Relaxed structures from a DFT study of B on Si's site next to O on C's site in SiC (P63mc); 4H polytype

They can include metastable forms, forms that only their symmetry keeps from distorting, and reference structures, such as a clean host or a free molecule. Many lattices were held, and may come from another functional. Learned potentials proposed many of the starting structures, and made any amorphous part.

A supercell with the defect (1 B, 47 C, 1 O and 47 Si atoms, charge +1), relaxed in r2SCAN:
96
Lattice="9.2337 5.3311 0 -9.2337 5.3311 0 0 5.3311 10.0772" pbc="T T T"
Si -4.61 2.672 0.012
Si -1.545 2.672 0.012
Si 1.549 2.658 0.002
Si -6.177 5.314 0.003
Si -3.077 5.317 0.006
Si 0.022 5.315 0.003
Si 3.135 5.34 0.016
Si 9.179 5.341 0.016
Si 1.53 7.988 0.002
B 6.156 5.775 0.161
C 6.156 5.377 1.753
C -1.533 2.683 1.898
C 1.545 2.675 1.889
C -6.155 5.34 1.89
C -3.077 5.333 1.894
C 0 5.34 1.891
C 3.076 5.34 1.894
C -4.587 8.014 1.854
C -1.568 8.014 1.853
C 1.534 8.006 1.889
C 4.612 8.014 1.898
C 0.003 10.671 1.893
Si 0.004 1.786 2.522
Si -4.619 4.451 2.529
Si -1.534 4.452 2.529
Si 1.54 4.451 2.525
Si 4.636 4.477 2.474
Si -6.151 7.118 2.513
Si -3.077 7.102 2.523
Si -0.002 7.118 2.513
Si 3.077 7.117 2.523
Si 6.157 7.13 2.512
Si -1.556 9.808 2.473
Si 1.54 9.782 2.526
C -1.538 4.442 4.424
C 1.535 4.447 4.42
C -6.147 7.115 4.408
C -3.076 7.099 4.421
C -0.006 7.115 4.409
C 3.078 7.109 4.417
C 6.157 7.103 4.408
C -4.605 9.774 4.385
C -1.548 9.774 4.385
C 1.546 9.778 4.42
C 4.619 9.773 4.424
C 0.003 12.439 4.417
Si -0.006 5.34 5.048
Si 3.082 5.328 5.027
Si -7.693 8 5.037
Si -4.611 7.999 5.037
Si -1.543 7.999 5.037
Si 1.539 8 5.037
Si 4.616 7.994 5.029
Si 7.697 7.994 5.029
Si -3.077 10.658 5.027
Si -0.002 10.659 5.027
Si 3.086 10.671 5.048
Si -3.077 5.319 5.05
C -0.016 5.337 6.948
C -4.611 7.984 6.934
C -1.545 7.984 6.934
C 1.543 7.991 6.927
C 4.618 7.982 6.938
C -6.158 10.65 6.921
C 0.002 10.65 6.92
C -3.078 10.654 6.919
C 3.094 10.668 6.948
C -1.54 13.313 6.937
C 1.535 13.322 6.927
C 6.156 10.621 6.969
Si 6.155 8.84 7.503
Si -4.622 11.526 7.547
Si -1.535 11.526 7.546
Si -1.57 6.212 7.604
Si 1.535 6.214 7.558
Si -6.156 8.873 7.553
Si -3.079 8.882 7.558
Si -0.001 8.873 7.553
Si 3.077 8.888 7.551
Si 1.542 11.545 7.558
Si 4.646 11.544 7.604
Si 0 14.219 7.55
O 6.156 8.585 9.339
C 3.124 8.889 9.446
C -4.624 11.529 9.446
C -1.532 11.529 9.446
C -0.047 14.22 9.446
C -1.668 6.187 9.523
C 1.513 6.211 9.455
C -6.166 8.87 9.451
C -3.078 8.893 9.455
C 0.009 8.871 9.45
C 1.564 11.542 9.455
C 4.746 11.518 9.522
Si -4.646 13.265 10.069
Si -1.509 13.265 10.068

A supercell with the defect (1 B, 47 C, 1 O and 47 Si atoms, charge +1), relaxed in HSE06:
96
Lattice="9.2337 5.3311 0 -9.2337 5.3311 0 0 5.3311 10.0772" pbc="T T T"
Si -4.61 2.673 0.013
Si -1.545 2.673 0.013
Si 1.55 2.658 0.001
Si -6.177 5.314 0.003
Si -3.077 5.316 0.006
Si 0.022 5.314 0.003
Si 3.135 5.341 0.016
Si 9.178 5.341 0.016
Si 1.529 7.988 0.001
B 6.156 5.78 0.163
C 6.156 5.378 1.752
C -1.533 2.684 1.899
C 1.545 2.675 1.889
C -6.155 5.34 1.891
C -3.078 5.334 1.894
C 0 5.34 1.891
C 3.076 5.34 1.894
C -4.587 8.014 1.853
C -1.568 8.014 1.853
C 1.533 8.006 1.889
C 4.612 8.015 1.899
C 0.003 10.671 1.894
Si 0.004 1.786 2.522
Si -4.619 4.452 2.529
Si -1.534 4.452 2.529
Si 1.54 4.452 2.525
Si 4.637 4.478 2.473
Si -6.151 7.118 2.513
Si -3.077 7.103 2.524
Si -0.003 7.118 2.513
Si 3.076 7.117 2.523
Si 6.157 7.131 2.512
Si -1.557 9.809 2.473
Si 1.54 9.783 2.525
C -1.538 4.442 4.425
C 1.534 4.447 4.42
C -6.147 7.115 4.408
C -3.077 7.098 4.421
C -0.006 7.115 4.409
C 3.077 7.109 4.417
C 6.157 7.103 4.408
C -4.605 9.774 4.385
C -1.548 9.774 4.385
C 1.546 9.778 4.42
C 4.619 9.773 4.424
C 0.003 12.439 4.417
Si -0.006 5.34 5.048
Si 3.082 5.328 5.026
Si -7.693 8 5.036
Si -4.611 7.999 5.037
Si -1.543 7.999 5.037
Si 1.539 8 5.036
Si 4.616 7.994 5.029
Si 7.697 7.994 5.028
Si -3.077 10.658 5.026
Si -0.002 10.659 5.026
Si 3.086 10.671 5.048
Si -3.077 5.319 5.051
C -0.016 5.337 6.949
C -4.611 7.984 6.934
C -1.545 7.984 6.934
C 1.543 7.991 6.927
C 4.617 7.981 6.938
C -6.158 10.649 6.921
C 0.003 10.649 6.92
C -3.078 10.654 6.919
C 3.094 10.668 6.949
C -1.539 13.312 6.937
C 1.535 13.322 6.927
C 6.156 10.621 6.97
Si 6.155 8.838 7.505
Si -4.623 11.525 7.546
Si -1.534 11.525 7.546
Si -1.57 6.213 7.605
Si 1.535 6.214 7.558
Si -6.156 8.873 7.553
Si -3.079 8.882 7.558
Si -0.001 8.873 7.553
Si 3.077 8.888 7.55
Si 1.542 11.545 7.558
Si 4.647 11.544 7.605
Si 0 14.219 7.55
O 6.156 8.579 9.337
C 3.124 8.889 9.446
C -4.625 11.528 9.446
C -1.531 11.528 9.446
C -0.047 14.22 9.446
C -1.67 6.187 9.524
C 1.513 6.211 9.455
C -6.166 8.87 9.451
C -3.078 8.893 9.455
C 0.01 8.871 9.45
C 1.565 11.542 9.455
C 4.747 11.518 9.523
Si -4.644 13.264 10.067
Si -1.511 13.264 10.066

A supercell with the defect (1 B, 47 C, 1 O and 47 Si atoms, charge +1), relaxed in PBEsol:
96
Lattice="9.2337 5.3311 0 -9.2337 5.3311 0 0 5.3311 10.0772" pbc="T T T"
Si -4.609 2.669 0.012
Si -1.546 2.668 0.012
Si 1.551 2.658 0.002
Si -6.177 5.313 0.003
Si -3.077 5.316 0.007
Si 0.022 5.314 0.003
Si 3.135 5.342 0.015
Si 9.178 5.342 0.015
Si 1.528 7.988 0.002
B 6.156 5.772 0.16
C 6.156 5.374 1.745
C -1.533 2.682 1.898
C 1.545 2.676 1.889
C -6.154 5.34 1.891
C -3.078 5.332 1.894
C -0.001 5.34 1.891
C 3.075 5.34 1.894
C -4.587 8.015 1.856
C -1.568 8.015 1.856
C 1.534 8.007 1.89
C 4.612 8.013 1.898
C 0.004 10.671 1.894
Si 0.004 1.786 2.523
Si -4.619 4.451 2.529
Si -1.534 4.451 2.529
Si 1.54 4.452 2.526
Si 4.638 4.479 2.474
Si -6.15 7.119 2.513
Si -3.077 7.102 2.526
Si -0.003 7.119 2.513
Si 3.076 7.117 2.523
Si 6.157 7.127 2.51
Si -1.558 9.809 2.473
Si 1.541 9.783 2.526
C -1.537 4.442 4.424
C 1.534 4.447 4.421
C -6.147 7.115 4.408
C -3.076 7.098 4.422
C -0.006 7.115 4.408
C 3.077 7.109 4.417
C 6.157 7.102 4.407
C -4.605 9.774 4.385
C -1.548 9.774 4.384
C 1.547 9.779 4.42
C 4.619 9.773 4.424
C 0.004 12.439 4.417
Si -0.006 5.34 5.049
Si 3.082 5.328 5.027
Si -7.692 8 5.036
Si -4.611 8 5.038
Si -1.543 8 5.038
Si 1.538 8.001 5.036
Si 4.617 7.994 5.029
Si 7.697 7.994 5.029
Si -3.077 10.658 5.028
Si -0.002 10.659 5.026
Si 3.086 10.672 5.049
Si -3.077 5.319 5.051
C -0.017 5.338 6.949
C -4.611 7.984 6.934
C -1.545 7.984 6.934
C 1.543 7.991 6.927
C 4.616 7.982 6.938
C -6.159 10.649 6.92
C 0.003 10.649 6.92
C -3.078 10.654 6.92
C 3.094 10.669 6.949
C -1.539 13.313 6.937
C 1.535 13.322 6.927
C 6.156 10.623 6.967
Si 6.155 8.842 7.504
Si 3.076 8.889 7.55
Si -4.623 11.526 7.547
Si -1.534 11.526 7.546
Si 0.001 14.22 7.55
Si -1.57 6.214 7.606
Si 1.535 6.215 7.558
Si -6.156 8.873 7.553
Si -3.079 8.882 7.558
Si -0.001 8.873 7.552
Si 1.541 11.546 7.557
Si 4.646 11.545 7.606
O 6.156 8.596 9.343
C 0.009 8.869 9.45
C 3.122 8.891 9.446
C -4.624 11.528 9.446
C -1.531 11.528 9.446
C -0.045 14.221 9.446
C -1.675 6.18 9.524
C 1.513 6.21 9.454
C -6.165 8.868 9.45
C -3.078 8.891 9.454
C 1.564 11.541 9.454
C 4.752 11.511 9.524
Si -4.646 13.267 10.069
Si -1.509 13.267 10.068

A supercell with the defect (1 B, 47 C, 1 O and 47 Si atoms, charge +1), relaxed in RPBE:
96
Lattice="9.2337 5.3311 0 -9.2337 5.3311 0 0 5.3311 10.0772" pbc="T T T"
Si -4.609 2.669 0.011
Si -1.545 2.668 0.011
Si 1.551 2.658 0.001
Si -6.177 5.313 0.003
Si -3.077 5.316 0.006
Si 0.022 5.314 0.003
Si 3.135 5.342 0.015
Si 9.179 5.342 0.015
Si 1.528 7.988 0.001
B 6.156 5.773 0.16
C 6.156 5.373 1.746
C -1.533 2.682 1.898
C 1.545 2.675 1.889
C -6.155 5.34 1.891
C -3.078 5.333 1.894
C 0 5.34 1.891
C 3.075 5.34 1.894
C -4.588 8.015 1.857
C -1.568 8.015 1.857
C 1.533 8.007 1.89
C 4.612 8.013 1.898
C 0.004 10.671 1.894
Si 0.004 1.786 2.522
Si -4.619 4.451 2.529
Si -1.534 4.451 2.529
Si 1.54 4.452 2.526
Si 4.638 4.479 2.475
Si -6.15 7.119 2.514
Si -3.077 7.102 2.526
Si -0.003 7.119 2.514
Si 3.076 7.117 2.523
Si 6.157 7.126 2.511
Si -1.558 9.809 2.474
Si 1.541 9.783 2.526
C -1.537 4.442 4.424
C 1.534 4.447 4.42
C -6.147 7.115 4.408
C -3.077 7.099 4.421
C -0.006 7.115 4.409
C 3.077 7.109 4.417
C 6.157 7.102 4.407
C -4.605 9.774 4.385
C -1.548 9.774 4.384
C 1.547 9.779 4.42
C 4.619 9.774 4.424
C 0.004 12.439 4.416
Si -0.006 5.34 5.048
Si 3.082 5.328 5.027
Si -7.692 8 5.036
Si -4.611 8 5.038
Si -1.543 8 5.038
Si 1.538 8 5.036
Si 4.617 7.994 5.028
Si 7.697 7.994 5.028
Si -3.077 10.658 5.027
Si -0.002 10.659 5.026
Si 3.086 10.672 5.048
Si -3.077 5.32 5.051
C -0.017 5.338 6.949
C -4.611 7.983 6.934
C -1.545 7.983 6.934
C 1.543 7.991 6.927
C 4.616 7.982 6.938
C -6.159 10.649 6.921
C 0.003 10.649 6.92
C -3.078 10.654 6.92
C 3.094 10.669 6.949
C -1.538 13.312 6.937
C 1.535 13.322 6.927
C 6.156 10.624 6.966
Si 6.155 8.843 7.5
Si -4.623 11.526 7.547
Si -1.534 11.526 7.546
Si -1.57 6.213 7.606
Si 1.535 6.215 7.558
Si -6.156 8.873 7.553
Si -3.079 8.882 7.558
Si -0.001 8.873 7.553
Si 3.076 8.889 7.55
Si 1.542 11.546 7.557
Si 4.646 11.545 7.606
Si 0.001 14.22 7.55
O 6.156 8.606 9.347
C 0.009 8.869 9.45
C 3.121 8.891 9.446
C -4.624 11.528 9.446
C -1.532 11.528 9.445
C -0.044 14.221 9.446
C -1.673 6.18 9.523
C 1.513 6.21 9.454
C -6.165 8.868 9.45
C -3.078 8.891 9.454
C 1.565 11.541 9.454
C 4.751 11.511 9.523
Si -4.649 13.266 10.071
Si -1.506 13.266 10.07
